## rhombohedral LuO3Y in R3c
DFT-LDA results
Y2O3–Lu2O3 mixing energy (R-3c endmembers as reference): -2.087 meV atom⁻¹